rev-vdW-DF2 gives the band of the antisymmetric C-H stretch of CH3 bonded to O (6 modes per cell) at the reacting site after the step O-H* + Si(nPr)(OMe)3 → O-Si(OMe)3* + C3H8 on α-cristobalite SiO2(101) slab bearing 4.9 single silanols (≡Si-OH) per square nanometer of surface (simulation cell of 1.6 nm²) (remark: the product may have lower forms) a d_avg of the bonds involved in the stretching mode of 1.100 Å.